Calculated properties

compound  symmetry  system  functional  remark  result
ZrCrCN  P3m1  (11-20) surface, 9.1 Å film  GGA-PBEsol  -  average DOS within approximately ±0.2 eV of the Fermi level 0.586 states/eV per atom; near-EF spin polarization 9.85 %; maximum site-projected spin moment 1.216 Bohr magnetons
Hf5C2N3  No. 166  -  PET-OMAD-S (machine-learned potential)  -  GH 166.6 GPa; Young's modulus (Voigt–Reuss–Hill average) 408.6 GPa; elastic stiffness c11 462.3 GPa; elastic stiffness c12 130.4 GPa; elastic stiffness c13 156.8 GPa; elastic stiffness c33 428.0 GPa
half-Heusler MnNiAs (110)  -  film thickness 10.0 Å  GGA-PBEsol  -  work function Φ 4.53 eV
Mg8Si3Ge  No. 221  -  WC  -  formation energy -0.20 eV per atom
Nb4AsP3  No. 5  -  GGA-PBEsol  -  formation energy -1.01 eV per atom
In2AlNAs2 (100)  No. 44  film thickness 3.8 Å  r²SCAN  -  E_vac − E_CBM 4.14 eV
hcp gold (0001)  -  film thickness 12.2 Å  GGA-PBE  -  average DOS within approximately ±0.2 eV of the Fermi level 0.321 states/eV per atom
TaMo2WCN3  P3m1  -  r²SCAN  -  volume per atom 10.3 Å³/atom
Mg2SnS3 (010)  No. 71  film thickness 13.7 Å  optB86b-vdW  -  E_vac − E_CBM 3.40 eV
Co3NiSi8  No. 221  -  GGA-PBEsol  doubtful  average DOS within approximately ±0.4 eV of the Fermi level 0.289 states/eV per atom
CoPt2Cu (110)  No. 47  film thickness 4.3 Å  GGA-PBEsol  -  net magnetic moment μ 0.71 Bohr magnetons per atom
ThGaSi (100)  No. 119  film thickness 6.2 Å  r2SCAN+D3(BJ)-ATM  -  surface energy σ 1.42 J m⁻²